formula  symmetry  theory  remark  result  experiment
BaAg6F12  R-3m  PBEsol+U  has imaginary modes  electronic permittivity 11.6; refractive index 3.40; birefringence 2.561; reflectance below the gap 0.298; electronic polarisability 51.3 Å³ per formula unit; highest polar longitudinal frequency 448 cm-1  -
NaLiCO3  P-62m  r2SCAN meta-GGA  has imaginary modes  electronic permittivity 2.24; refractive index 1.50; birefringence 0.143; reflectance below the gap 0.039; electronic polarisability 4.60 Å³ per formula unit; highest polar longitudinal frequency 1589 cm-1  NaLiCO3 (triclinic): size of the birefringence 0.126 (single crystal, approximate)
cubic strontium hafnate  -  r2SCAN meta-GGA  has imaginary modes  electronic permittivity 4.06; refractive index 2.02; birefringence 0.000; reflectance below the gap 0.113; electronic polarisability 8.43 Å³ per formula unit; highest polar longitudinal frequency 758 cm-1  -
GaTb3O6  Cmc2_1  HSE06 hybrid DFT  -  electronic permittivity 3.71; refractive index 1.93; birefringence 0.034; reflectance below the gap 0.100; electronic polarisability 15.2 Å³ per formula unit  -
La4BaSi3O13  P6_3  r2SCAN meta-GGA  -  electronic permittivity 3.53; ionic permittivity 16.8; refractive index 1.88; birefringence 0.026; reflectance below the gap 0.093; electronic polarisability 33.2 Å³ per formula unit  -
ZrHfBa2O6  Fm-3m  r2SCAN meta-GGA  -  electronic permittivity 4.41; ionic permittivity 40.2; refractive index 2.10; birefringence 0.000; reflectance below the gap 0.126; electronic polarisability 18.7 Å³ per formula unit  -
Ca5Se4S  Immm  HSE06 hybrid DFT  -  electronic permittivity 4.87; refractive index 2.21; birefringence 0.002; reflectance below the gap 0.142; electronic polarisability 33.9 Å³ per formula unit  -
iron(III) selenate  P2_1/c  HSE06 hybrid DFT  -  electronic permittivity 3.44; refractive index 1.85; birefringence 0.031; reflectance below the gap 0.090; electronic polarisability 24.7 Å³ per formula unit  -
CrCaSrF7  Pnma  HSE06 hybrid DFT  -  electronic permittivity 2.17; refractive index 1.47; birefringence 0.031; reflectance below the gap 0.036; electronic polarisability 9.53 Å³ per formula unit  -
La4Si2O7Se3  I4_1/amd  r2SCAN meta-GGA  -  electronic permittivity 5.16; ionic permittivity 12.8; refractive index 2.27; birefringence 0.025; reflectance below the gap 0.151; electronic polarisability 38.7 Å³ per formula unit  -
CoGeF6  R-3  HSE06 hybrid DFT  -  electronic permittivity 2.19; refractive index 1.48; birefringence 0.008; reflectance below the gap 0.038; electronic polarisability 6.45 Å³ per formula unit  -
BaScS2F  P4/mmm  r2SCAN meta-GGA  -  electronic permittivity 5.36; ionic permittivity 17.6; refractive index 2.31; birefringence 0.413; reflectance below the gap 0.157; electronic polarisability 15.3 Å³ per formula unit  -